| Formula | Space group | System | Method | Theoretical smallest valence-to-conduction band gap at the same k-point [eV] |
|---|---|---|---|---|
| Pb₅S₃Se₂(1 0 0) surface | Imm2 | 4.3 Å thick film | DFT-PBE | 1.669 |